Calculated properties

gas-phase dissociative ionization e⁻ + Co(CO)(NO)(CNMe) → Co(CO)(CNMe)⁺ + NO + 2 e⁻, CNMe: methyl isocyanide / CCSD(T)//ωB97X-D3(BJ) (remark: not checked against measurements; a large triples correction) / thermodynamic threshold (T = 0 K): 7.83 eV
hydroxylated hexagonal La2O3(0001) (10.0 OH/nm²), C atom (in C4H10AlO; bonded to 3 H and Al) of the adsorbed product of the step O-H* + AlMe2(OiPr) → O-AlMe(OiPr)* + CH4, coverage 0.83 × 10¹⁴ cm⁻² / r²SCAN ΔSCF on r²SCAN+rVV10 geometries (remark: not checked against measurements; one of several forms of this termination; the surface is metastable, as it has a lower form; the product may have lower forms) / initial-state part of the C 1s shift (relative to C bonded to 3 H and Al in gaseous AlMe2(OiPr)): -0.93 eV
the reaction Hf(NH3)F* → Hf(NH2)F* + H* on Hf/N-terminated HfN(100) / harmonic transition-state theory on RPBE//rev-vdW-DF2 (remark: the barrier may be too low, as DFT didn't follow the whole path) / log₁₀ of the forward rate constant k_f (s⁻¹) at 200 °C: 11.8 / log₁₀ of the forward rate constant k_f (s⁻¹) at 300 °C: 11.9 / log₁₀ of the forward rate constant k_f (s⁻¹) at 400 °C: 12.0 / common logarithm of the rate constant of the back reaction in s⁻¹ per site, at 300 °C and unit coverages: -2.9
OH-covered wurtzite ZnO(0001) with 5.6 bridging OH groups per nm², reaction O-InEt2* + H2O → O-InEt(OH)* + C2H6 (co-reactant's ligand exchange; following O-H* + InEt3 → O-InEt2* + C2H6; the grafted In is bonded to one O and one OH of the surface), 1.08 nm² slab cell / r²SCAN+rVV10 (remark: the polar slab has an unscreened field; the saddle covers only a later part of the step) / R(In-O) in the transition-state geometry, new bond: 2.13 Å / R(H-O) in the transition-state geometry, new bond: 0.97 Å / R(H-C) in the transition-state geometry, new bond: 1.37 Å / transition-state interatomic distance of the O–H bond broken in the reaction, smaller of two values: 1.30 Å / R(O-H) in the transition-state geometry, longer of the two bonds broken: 2.02 Å / transition-state interatomic distance of the In–C bond broken in the reaction: 2.43 Å
reaction Ru(C2H5)Cp(CO)2* → Ru(cyclo[CCHCHCHCH])(C2H5)(CO)2* + H* on Ru(0001) precovered with 5.0 O per nm², simulation cell of 1.59 nm² in the surface plane / harmonic transition-state theory on rev-vdW-DF2 (remark: this method missed its lab check on clean surfaces' barriers; may be too fast, as any rise to the separated fragments isn't counted) / log₁₀ of the forward rate constant k_f (s⁻¹) at 200 °C: 8.5 / log₁₀ of the forward rate constant k_f (s⁻¹) at 300 °C: 9.1 / log₁₀ of the forward rate constant k_f (s⁻¹) at 400 °C: 9.6
C-type yttrium sesquioxide, Ca dopant on an Y site paired with a N dopant on an O site (CaY–NO), charge +3, C1 symmetry, local vibrational mode: the highest of 3 / r²SCAN (remark: its lab check passed, but had no case like this) / harmonic vibrational frequency: 1079 cm^-1 / harmonic vibrational frequency with the defect's ¹⁴N replaced by ¹⁵N: 1058 cm^-1
beta-Si3N4 (P63/m), C on Si's site next to a vacancy of N, on the N site with 3 Si neighbours at a mean 1.73 Å, net spin 0 μB at charge +3 and 1 μB at charge +2 / HSE (remark: one charge is never the lowest (negative U); the carrier changes its orbital on the way; such barriers missed their lab check, and real ones can be far lower) / Marcus barrier height for electron trapping at the defect with charge +3: 0.86 eV / classical hole capture barrier at charge +2 from the configuration coordinate diagram: 0.09 eV / activation barrier for capture of a hole at charge +2, Marcus model: 0.06 eV
(2×1) reconstruction of clean Ge(001), band of the Si-C stretch of CH3 bonded to Si (mixed with the wag of SiH2 bonded to C and Ge; one mode per cell) at the reacting site after the step SiH3CH3(g) → SiH2CH3* + H* (at the two atoms of one dimer (bare Ge and bare Ge)), lateral cell size 2.6 nm² / GGA-PBEsol (remark: the product may have lower forms) / harmonic frequency: 693 cm^-1